Simulation summary

Compound	Case	Theory	Remark	Oxygen-17 quadrupolar coupling C_Q [MHz]	Electric field gradient asymmetry parameter
InGaZnO₄ with an amorphous structure	O atom (of a hydroxyl; neighbours Zn at 1.92 Å (which has 3 O), Zn at 2.15 Å (5 O), In at 2.18 Å (7 O); H at 0.989 Å; 0.99 Å from the defect) at interstitial H (charge -1; as a hydroxyl; nearest metals Zn at 2.5 Å, Zn at 2.6 Å, In at 2.6 Å, In at 2.8 Å and Ga at 2.9 Å)	r2SCAN meta-GGA	such values missed their lab check; a learned potential made the glass; metals trap two of the electrons, and in HSE06 such forms are almost never as stable as charge +1; includes a lasting rearrangement of the glass; the sign means little, as η is near 1	5.22	0.81